DFT results

r2SCAN+rVV10 run on free-standing Hf0.5Zr0.5O2 slab (parent phase: monoclinic P21/c, orientation: (011), cation layers: 8), Hf and Zr in alternate planes, with 3 × (O added as a peroxide) on each face per 38 Å² cell (remark: not checked against measurements) finished: (d_1,2 − d_bulk)/d_bulk for cation planes numbered from the face with higher E_vac = -5.8 %, (d_2,3 − d_bulk)/d_bulk for cation planes numbered from the face with higher E_vac = 0.3 %, (d_3,4 − d_bulk)/d_bulk for cation planes numbered from the face with higher E_vac = 0.5 %, (d_4,5 − d_bulk)/d_bulk for cation planes numbered from the face with higher E_vac = -0.3 %, (d_5,6 − d_bulk)/d_bulk for cation planes numbered from the face with higher E_vac = 2.2 %, (d_6,7 − d_bulk)/d_bulk for cation planes numbered from the face with higher E_vac = -0.3 %